DFT results

Crystal & Method & Remark & Result & observed \\
\hline
ScAs on AlN(0001) & r2SCAN with HSE06 band edges & this method failed its lab check & barrier height ΦBn 1.91 eV; barrier height ΦBp 3.69 eV & - \\
film of VPt2 on CdZnTe2(001) & r2SCAN with HSE06 band edges & this method failed its lab check & barrier height ΦBn 0.76 eV; barrier height ΦBp 0.72 eV & - \\
CuAu(101)/rutile-type SnO2(100) interface & r2SCAN+rVV10 with HSE06 band edges & - & barrier height ΦBn -0.25 eV & - \\
hexagonal V2AlC(0001)/α-SrTa2O6(100) interface & r2SCAN+rVV10 with HSE06 band edges & this method failed a lab check: a barrier's change between two metals on one substrate & barrier height ΦBn 0.58 eV; barrier height ΦBp 4.22 eV & - \\
P-3m1 Sc2C(0001) on F-43m InP(110) & r2SCAN+rVV10 with HSE06 band edges & this method failed a lab check: a barrier's change between two metals on one substrate & barrier height ΦBn 0.29 eV; barrier height ΦBp 1.09 eV & - \\
film of Pt2Si on 3C-SiC(110) & r2SCAN with HSE06 band edges & this method failed its lab check & barrier height ΦBn 0.43 eV; barrier height ΦBp 1.80 eV & Pt2Si on SiC (α): Schottky barrier for electrons 1.26 eV (n-type, polycrystalline silicide contact) \\
cubic FeCo(110)/rhombohedral BaGeF6(01-12) interface & r2SCAN+rVV10 with HSE06 band edges & this method failed a lab check: a barrier's change between two metals on one substrate & barrier height ΦBn 1.96 eV; barrier height ΦBp 6.59 eV & - \\
Hf2Pd on 3C-SiC(110) & r2SCAN with HSE06 band edges & this method failed its lab check & barrier height ΦBn 0.48 eV; barrier height ΦBp 1.75 eV & - \\
TiSi2(001) (Fddd)/hexagonal MnTe(0001) interface & r2SCAN+rVV10 with HSE06 band edges & this method failed a lab check: a barrier's change between two metals on one substrate & barrier height ΦBn 0.94 eV; barrier height ΦBp 0.13 eV & - \\
fcc Ni(100)/trigonal BaSb2O6(10-12) interface & r2SCAN+rVV10 with HSE06 band edges & this method failed a lab check: a barrier's change between two metals on one substrate & barrier height ΦBn 0.82 eV; barrier height ΦBp 4.04 eV & - \\
film of AuGa2 on O-terminated diamond(111) & r2SCAN with HSE06 band edges & this method failed its lab check & barrier height ΦBn 4.21 eV; barrier height ΦBp 1.09 eV & - \\
Fe(110)/antifluorite-type Li2O(111) interface & r2SCAN+rVV10 with HSE06 band edges & - & barrier height ΦBn 4.38 eV & - \\
film of AuGa2 on ZnO(0001) & r2SCAN with HSE06 band edges & this method failed its lab check & barrier height ΦBn -0.37 eV; barrier height ΦBp 2.86 eV & - \\
PdCu on SiGe(001) & r2SCAN with HSE06 band edges & this method failed its lab check & barrier height ΦBn 0.70 eV; barrier height ΦBp 0.33 eV & - \\
film of TiAl2 on O-terminated diamond(100) & r2SCAN with HSE06 band edges & this method failed its lab check & barrier height ΦBn 3.14 eV; barrier height ΦBp 2.15 eV & - \\
film of LaIr5 on Ge(111) & r2SCAN with HSE06 band edges & this method failed its lab check & barrier height ΦBn 0.64 eV; barrier height ΦBp 0.01 eV & - \\